First-principles data

triclinic NbPtS₂TeSe [P1], P1 order with 60% unlike pairs by PET-OMAD-S (machine-learned potential) (remark: doubtful: it includes the strain energy of another functional's geometry) => energy difference ΔE with respect to the P1 arrangement having 80% dissimilar-atom pairs 1.328 meV atom⁻¹